Q: What does r2SCAN+rVV10 give for the (101) surface of non-polar orthorhombic (Pbcn) HfO2 (with water at a chemical potential of -1.5 eV from a free molecule's energy at 0 K, lowest termination found) (remark: not checked against measurements)?
A: The water coverage is 7.4 H2O per nm².

Q: What does r2SCAN+rVV10 give for the (-111) surface of monoclinic (P21/c) ZrO2 (with water at a chemical potential of -1.5 eV from a free molecule's energy at 0 K, lowest termination found) (remark: not checked against measurements)?
A: The water coverage is 2.3 H2O per nm².